First-principles data

N_i at the (101) twin boundary in NiSi (MnP structure), solute coverage 0.99 atoms/nm²; r2SCAN (remark: a lower structure may exist); shortest N-Si distance 1.77 Å; shortest N-Ni distance 1.94 Å; Bader charge of the N solute -2.31 e; expansion normal to the boundary, relative to the clean one 0.03 Å
rhodium silicide (RhSi) (Pnma), N bound to the Rh vacancy, N coordination: 3 Si + 1 Rh; r2SCAN; shortest N-Si distance 1.75 Å; shortest N-Rh distance 2.27 Å; distance of N from the nearest ideal Rh site (a vacated one) 1.18 Å
titanium monosilicide (TiSi) (Pnma), N bound to the Ti vacancy, N coordination: 2 Si + 3 Ti; r2SCAN; shortest N-Si distance 1.90 Å; shortest N-Ti distance 2.05 Å; distance of N from the nearest ideal Ti site (a vacated one) 1.60 Å
palladium silicide (Pd$_2$Si) (P$\bar{6}$2m), N interstitial migration, at the highest-energy saddle point for 3D diffusion, N coordinated by 2 Si and 3 Pd; r2SCAN; shortest N-Si distance 1.82 Å; shortest N-Pd distance 2.04 Å; distance of N from the nearest ideal Pd site 1.66 Å; length of N's hop 1.28 Å
iridium monosilicide (IrSi) (Pnma), N interstitial migration, N adjacent to 1 Si and 1 Ir at the highest saddle of the three-dimensional diffusion path, with host Si shifted out of lattice positions; r2SCAN; shortest N-Si distance 1.65 Å; shortest N-Ir distance 1.90 Å; distance of N from the nearest ideal Si site (a vacated one) 0.81 Å; length of N's hop 1.60 Å